Simulation summary

1. 2H-copper aluminum dioxide (P63/mmc), (21-30) face, CuO2-terminated, with 2 Al beneath, from the bulk band edges: r²SCAN ionization energy 4.75 eV
2. monoclinic Cu2GeO3 (Cc), (010) face, O-terminated, with Cu beneath: r²SCAN isotropic surface stress f (tensile positive) 0.3 N/m